At the HSE06 level, an O vacancy near the interface of amorphous Al2O3 on ZnO(11-20) (4.2 Å into the amorphous Al2O3 from interface 2, at a site bonded to 3 Al) (remark: one site in one model; one charge is only metastable; this method missed its lab check; includes rebonding) shows a vertical transition level relative to the valence band maximum of ZnO, q = 0 → +1 of 0.79 eV, an E_rel (q: 0 → +1, after the vertical transition) of 1.82 eV and a ΔQ = (Σ m_i ΔR_i²)^½ between charge states +1 and 0 of 4.2 amu^½ Å.